Computed values

formula & symmetry & theory & result \\
\hline
HfNiRhCu & Pmmm & r2SCAN & elastic constant (C44) 113 GPa; elastic constant (C55) 115 GPa; elastic constant (C66) 85.6 GPa \\
Ta₂TeSe₈ & I422 & r2SCAN+rVV10 & elastic constant (C11) 43.3 GPa; elastic constant (C12) 24.9 GPa; elastic constant (C13) 4.7 GPa; elastic constant (C33) 123 GPa; elastic constant (C44) 1.4 GPa; elastic constant (C66) 22.3 GPa \\
Sr-Pt-Cu compound Sr₃Pt₂Cu₄ & C2/m & r2SCAN & elastic constant (C44) 28.7 GPa; elastic constant (C55) 29.7 GPa; elastic constant (C66) 28.8 GPa; elastic constant (C15) -11.8 GPa; elastic constant (C25) -11.4 GPa; elastic constant (C35) -11.7 GPa \\
Mg-Mn-Rh compound MgMn₄Rh₅ & P4/mmm & r2SCAN & elastic constant (C11) 260 GPa; elastic constant (C12) 135 GPa; elastic constant (C13) 118 GPa; elastic constant (C33) 248 GPa; elastic constant (C44) 99.1 GPa; elastic constant (C66) 98.7 GPa \\